Computed values

Within GGA-PBEsol, the (100) face of Al₅P₄As (I4̄) (film thickness 13.1 Å) is found to have a mean nearest-neighbour (NN) spacing of 2.352 Å, a geometric slab thickness excluding atomic radii of 12.26 Å and a min. internuclear distance of 2.299 Å.

The (10-10) surface of Ti2CN (R-3m) (3.5 Å film) was studied in GGA-PBEsol, where its mean nearest-neighbour (NN) spacing equals 1.980 Å, its geometric slab thickness excluding atomic radii equals 2.127 Å and its min. internuclear distance equals 1.948 Å.

Within GGA-PBEsol, the (112̄0) face of TaNbC (P3m1) (film thickness 4.7 Å) is found to have a mean nearest-neighbour (NN) spacing of 2.092 Å, a geometric slab thickness excluding atomic radii of 2.969 Å and a min. internuclear distance of 2.063 Å.

Within GGA-PBEsol, the (010) face of orthorhombic V₂O₅ (Pmmn) (film thickness 5.8 Å) is found to have a mean nearest-neighbour (NN) spacing of 1.695 Å, a geometric slab thickness excluding atomic radii of 4.383 Å and a min. internuclear distance of 1.591 Å.

The (100) surface of HfSnO4 (Cmmm) (10.3 Å film) was studied in GGA-PBE, where its mean nearest-neighbour (NN) spacing equals 2.037 Å, its geometric slab thickness excluding atomic radii equals 9.395 Å and its min. internuclear distance equals 1.971 Å.

Within GGA-PBE, the (100) face of Te₅Se (C2) (film thickness 17.5 Å) is found to have a mean nearest-neighbour (NN) spacing of 2.757 Å, a geometric slab thickness excluding atomic radii of 16.32 Å and a min. internuclear distance of 2.628 Å.

The (100) face of Fe₅Ni (Cmmm) (film thickness 4.0 Å) was studied in GGA-PBE, where its mean nearest-neighbour (NN) spacing equals 2.403 Å, its geometric slab thickness excluding atomic radii equals 2.040 Å and its min. internuclear distance equals 2.384 Å.

A free-standing 2D crystal of BiSb₃Te₅Se was studied in GGA-PBEsol, where its mean nearest-neighbour (NN) spacing equals 2.941 Å, its z_max − z_min of the atomic positions equals 7.488 Å, its lattice parameter along the a axis equals 4.221 Å, its b-axis length equals 7.324 Å, its Te–neighbour distance averaged over the 3 closest atoms equals 3.055 Å and its Se–neighbour distance averaged over the 3 closest atoms equals 2.804 Å.

Within GGA-PBEsol, the (100) face of CeFeSi (P4/nmm) (film thickness 4.0 Å) is found to have a mean nearest-neighbour (NN) spacing of 2.178 Å, a geometric slab thickness excluding atomic radii of 2.212 Å and a min. internuclear distance of 2.133 Å.

Within GGA-PBEsol, the (112̄0) face of Ti₂Sn (P6₃/mmc) (film thickness 4.7 Å) is found to have a mean nearest-neighbour (NN) spacing of 2.745 Å, a geometric slab thickness excluding atomic radii of 2.876 Å and a min. internuclear distance of 2.708 Å.

Within GGA-PBE, the (100) face of nisbite (NiSb₂) (film thickness 5.2 Å) is found to have a mean nearest-neighbour (NN) spacing of 2.454 Å, a geometric slab thickness excluding atomic radii of 4.688 Å and a min. internuclear distance of 2.443 Å.

Within GGA-PBE, the (100) face of orthorhombic MgSiN₂ (film thickness 8.0 Å) is found to have a mean nearest-neighbour (NN) spacing of 1.772 Å, a geometric slab thickness excluding atomic radii of 6.392 Å and a min. internuclear distance of 1.651 Å.

Within GGA-PBEsol, the (010) face of In₃PSb₂ (Imm2) (film thickness 6.7 Å) is found to have a mean nearest-neighbour (NN) spacing of 2.656 Å, a geometric slab thickness excluding atomic radii of 5.029 Å and a min. internuclear distance of 2.567 Å.

Within GGA-PBE, the (11-20) surface of PbSiC2 (P3m1) (5.1 Å film) is found to have a mean nearest-neighbour (NN) spacing of 1.961 Å, a geometric slab thickness excluding atomic radii of 4.270 Å and a min. internuclear distance of 1.596 Å.

The (010) face of Bi₃Sb (Cm) (film thickness 6.8 Å) was studied in GGA-PBE, where its mean nearest-neighbour (NN) spacing equals 2.945 Å, its geometric slab thickness excluding atomic radii equals 4.617 Å and its min. internuclear distance equals 2.856 Å.

Within GGA-PBEsol, the (110) face of Ta (Im3̄m) (film thickness 9.3 Å) is found to have a mean nearest-neighbour (NN) spacing of 2.763 Å, a geometric slab thickness excluding atomic radii of 6.764 Å and a min. internuclear distance of 2.763 Å.